Calculated properties

* gas-phase silylation Ir(Me-amd)(CO)2 + SiH4 → Ir(SiH3)(CO)2 + HMe-amd, HMe-amd: N,N'-dimethylacetamidine, Me-amd: N,N'-dimethylacetamidinate: r²SCAN-D4//ωB97X-D3(BJ) (remark: not checked against measurements) singlet TS enthalpy at 298 K with respect to the isolated reactants (step 2 of 2) 37.8 kJ/mol
* gas-phase silylation Ir(EtCp)(cod) + SiH4 → Ir(SiH3)(cod) + EtCpH, EtCpH: 1-ethylcyclopentadiene, cod: 1,5-cyclooctadiene: PBE0-D3(BJ)//ωB97X-D3(BJ) (remark: not checked against measurements) singlet TS enthalpy at 298 K with respect to the isolated reactants (step 1 of 2) 95.1 kJ/mol
* gas-phase silylation Ir(C2H4)2Cp + SiH4 → Ir(C2H4)2(SiH3) + CpH: ωB97M-V//ωB97X-D3(BJ) (remark: not checked against measurements) singlet TS enthalpy at 298 K with respect to the isolated reactants (step 2 of 2) 123.8 kJ/mol
* formation of WH(O)(BH₂O)Cl₂ from WO₂Cl₂ and BH₃ via gas-phase addition: ωB97M-V//ωB97X-D3(BJ) (remark: not checked against measurements) singlet TS enthalpy at 298 K with respect to the isolated reactants (step 2 of 2) -77.8 kJ/mol
* gas-phase ligand exchange MoH2Cp2 + AlH3 → MoH3Cp + AlH2Cp: PW6B95-D3(BJ)//ωB97X-D3(BJ) (remark: not checked against measurements) singlet TS enthalpy at 298 K with respect to the isolated reactants (step 1 of 2) 73.7 kJ/mol
* gas-phase silylation Ru(EtCp)2 + SiH4 → Ru(EtCp)(SiH3) + EtCpH, EtCpH: 1-ethylcyclopentadiene: ωB97M-V//ωB97X-D3(BJ) (remark: not checked against measurements) singlet TS enthalpy at 298 K with respect to the isolated reactants (step 1 of 2) 147.3 kJ/mol
* gas-phase oxidative addition of SiH₂Cl₂ to RhCl(CO) to form RhH(SiHCl₂)Cl(CO): r²SCAN-D4//ωB97X-D3(BJ) (remark: the same calculation in ωB97M-V missed its lab check on activation energies; a lower saddle may exist) ΔH_TS (T = 298 K, triplet, step 2/2, rel. to separated reactants) -2.5 kJ/mol
* ligand redistribution MoF₆(g) + Al(CH₃)₂Cl(g) → MoClF₅(g) + Al(CH₃)₂F(g): r²SCAN-D4//ωB97X-D3(BJ) (remark: not checked against measurements) singlet TS enthalpy at 298 K with respect to the isolated reactants (step 1 of 2) -14.0 kJ/mol